| Formula | Symmetry | Functional | Density of states within about 0.4 eV of the Fermi level [states/eV per atom] |
|---|---|---|---|
| Mo$_{3}$Zn | Pm$\bar{3}$n | r2SCAN+rVV10 | 0.667 |